Compound	Symmetry	Case	Method	Result
Ru$_{2}$GeSb	Pmc2$_{1}$	-	PBEsol	lowest Γ-point phonon frequency excluding acoustic modes (imaginary reported as negative) 96.35 cm⁻¹; e-ph coupling constant 0.340; mean free path of electrons at 300 K 3.354 nm
MgYScIn	F$\bar{4}$3m	-	SG4	lowest Γ-point phonon frequency excluding acoustic modes (imaginary reported as negative) 141.1 cm⁻¹
GaAl$_{4}$Sb$_{2}$As$_{3}$	R3m	-	PET-OMat-S (machine-learned potential)	lowest Γ-point phonon frequency excluding acoustic modes (imaginary reported as negative) 39.37 cm⁻¹
ordered Mg$_{0.5}$Zn$_{0.5}$O	Pmmn	-	PBEsol	lowest Γ-point phonon frequency excluding acoustic modes (imaginary reported as negative) 132.2 cm⁻¹; mean κ$_{lat}$ (T = 300 K) 11.86 W/m-K; average κ$_{L}$ at 300 K (isotopically pure) 12.04 W/m-K
MgC$_{2}$	P4$_{2}$/mnm	-	LDA	lowest Γ-point phonon frequency excluding acoustic modes (imaginary reported as negative) -110.5 cm⁻¹
BaPO$_{3}$	Fm$\bar{3}$m	-	PBEsol	lowest Γ-point phonon frequency excluding acoustic modes (imaginary reported as negative) -444.6 cm⁻¹
Hf$_{2}$V$_{3}$Co	R$\bar{3}$m	-	HSEsol	lowest Γ-point phonon frequency excluding acoustic modes (imaginary reported as negative) 41.75 cm⁻¹
Sn$_{2}$Ge$_{4}$SiC	Fmm2	+2.4% strain applied along the [001] axis	r2SCAN	lowest Γ-point phonon frequency excluding acoustic modes (imaginary reported as negative) 83.87 cm⁻¹
MgTi$_{5}$	P$\bar{6}$m2	under 10 GPa pressure	PBEsol	lowest Γ-point phonon frequency excluding acoustic modes (imaginary reported as negative) 39.40 cm⁻¹
CsK$_{2}$AsO$_{4}$	I$\bar{4}$2m	under 5 GPa pressure	PBEsol	lowest Γ-point phonon frequency excluding acoustic modes (imaginary reported as negative) 55.30 cm⁻¹; ε$_{∞}$ (isotropic average) 2.870; zero-frequency electronic refractive index (directional average) 1.694; n$_{e}$ − n$_{o}$ -0.002
In7PAs6	R3m	at 6 GPa	PBEsol	lowest Γ-point phonon frequency excluding acoustic modes (imaginary reported as negative) 22.94 cm⁻¹
ordered Ta$_{0.75}$Nb$_{0.25}$W	Pmm2	-	PET-OMAD-S (machine-learned potential)	lowest Γ-point phonon frequency excluding acoustic modes (imaginary reported as negative) 98.42 cm⁻¹
PtS	P42/m	-	GFN1-xTB (tight binding)	lowest Γ-point phonon frequency excluding acoustic modes (imaginary reported as negative) 60.63 cm⁻¹
MgPdO3	P6322	-	SevenNet-l3i5 (machine-learned potential)	lowest Γ-point phonon frequency excluding acoustic modes (imaginary reported as negative) 150.1 cm⁻¹
Ta$_{2}$PtTi$_{3}$	R$\bar{3}$m	-	r2SCAN	lowest Γ-point phonon frequency excluding acoustic modes (imaginary reported as negative) 69.93 cm⁻¹
MnCoNi4	Pmm2	at 10 GPa	r2SCAN	lowest Γ-point phonon frequency excluding acoustic modes (imaginary reported as negative) 104.6 cm⁻¹
AgCuHgPbTe4	I-4	-	r2SCAN	lowest Γ-point phonon frequency excluding acoustic modes (imaginary reported as negative) 28.44 cm⁻¹
InGa$_{3}$P$_{2}$As$_{2}$	P3m1	-	PBEsol	lowest Γ-point phonon frequency excluding acoustic modes (imaginary reported as negative) 39.11 cm⁻¹; mean κ$_{lat}$ (T = 300 K) 14.51 W/m-K; κ$_{L}$ (⊥ c, 300 K) 16.70 W/m-K; average κ$_{L}$ at 300 K (isotopically pure) 14.72 W/m-K
V$_{3}$Se$_{2}$	I4/mmm	lattice fixed to that of V$_{3}$Te$_{2}$	HSE06+D3(BJ)	lowest Γ-point phonon frequency excluding acoustic modes (imaginary reported as negative) -192.6 cm⁻¹
Ta$_{3}$AlC$_{2}$ MAX phase	-	-	PET-OMAD-S (machine-learned potential)	lowest Γ-point phonon frequency excluding acoustic modes (imaginary reported as negative) 47.47 cm⁻¹
As$_{2}$O$_{2}$Se	I4/mmm	-	optB88-vdW	lowest Γ-point phonon frequency excluding acoustic modes (imaginary reported as negative) -166.2 cm⁻¹
Ca$_{2}$NH	P$\bar{3}$m1	-	HSE06	lowest Γ-point phonon frequency excluding acoustic modes (imaginary reported as negative) 144.2 cm⁻¹
LiSbTe$_{2}$	P4mm	-	PBEsol	lowest Γ-point phonon frequency excluding acoustic modes (imaginary reported as negative) 17.31 cm⁻¹
CdZn4Se5	R3m	-2.25% biaxial strain in the (0001) plane	Stillinger-Weber (force field)	lowest Γ-point phonon frequency excluding acoustic modes (imaginary reported as negative) 41.21 cm⁻¹
Sr$_{2}$CaS$_{3}$	P$\bar{3}$m1	-	r2SCAN	lowest Γ-point phonon frequency excluding acoustic modes (imaginary reported as negative) 92.33 cm⁻¹; mean κ$_{lat}$ (T = 300 K) 7.568 W/m-K; κ$_{L}$ (⊥ c, 300 K) 8.001 W/m-K; c-axis κ$_{lat}$ at 300 K 6.704 W/m-K; average κ$_{L}$ at 300 K (isotopically pure) 7.670 W/m-K
TaAgGa	P4/nmm	-	PBEsol	lowest Γ-point phonon frequency excluding acoustic modes (imaginary reported as negative) 59.86 cm⁻¹
Ga$_{2}$Al$_{3}$P$_{3}$N$_{2}$	R3m	-	SevenNet-l3i5 (machine-learned potential)	lowest Γ-point phonon frequency excluding acoustic modes (imaginary reported as negative) 65.54 cm⁻¹
BaSrZnMoO$_{6}$	F$\bar{4}$3m	-	HSE06	lowest Γ-point phonon frequency excluding acoustic modes (imaginary reported as negative) -71.18 cm⁻¹
ZrPt$_{2}$	Immm	lattice fixed to that of NbPt$_{2}$	r2SCAN	lowest Γ-point phonon frequency excluding acoustic modes (imaginary reported as negative) 101.7 cm⁻¹
Nb2Mo	I4/mmm	-	PET-OMAD-S (machine-learned potential)	lowest Γ-point phonon frequency excluding acoustic modes (imaginary reported as negative) 171.4 cm⁻¹
Zn4SeSPo2	I-4	+3% uniaxial strain along [110]	HSEsol	lowest Γ-point phonon frequency excluding acoustic modes (imaginary reported as negative) 53.28 cm⁻¹
MoPt2-type VNi$_{2}$	-	uniaxial ε_[001] = +3%, ε$_{⊥}$ = 0	HSE06	lowest Γ-point phonon frequency excluding acoustic modes (imaginary reported as negative) 178.9 cm⁻¹